{"compound": "NaSr4B3N6", "space_group": "Im-3m", "method": "GGA-PBE", "formation energy [eV atom⁻¹]": -1.1}
{"compound": "S1 Sb1 Se1 Tl1", "space_group": "Pm, monoclinic", "method": "HSE", "calculated E_g [eV]": 0.9}
{"compound": "Si2O3(OH)2·2H2O", "space_group": "Fdd2, orthorhombic", "method": "r2SCAN+rVV10", "magnetic moment [μ_B/atom]": 0.0}
{"compound": "ordered K1.5Na0.5P3", "space_group": "F222, orthorhombic", "method": "r2SCAN+rVV10", "G [GPa]": 11, "modulus of elasticity in tension [GPa]": 29}